Simulation summary

- LuF3 [P63/mmc]: LDA mean electron effective mass 0.44 m_e
- Au2ZnSiSe2Te2 [C2]: HSE06 mean electron effective mass 0.19 m_e